AlB5N3P3 in Cm, neutral B vacancy (site 5 of 5), 36-atom cell, from the pure elements / PBE+D3(BJ) / formation energy: 1.59 eV
Au (gold), (001) facet, 10.3 Å thick film / EAM (force field) / specific surface energy: 0.62 J m-2; vs experiment: Au (Fm-3m): mean surface energy 1.4 J/m² (solid-vapor)